tetragonal Cd<sub>4</sub>P<sub>3</sub>Rb in P4/mmm
functional: HSE
calculated smallest direct gap: 1.06 eV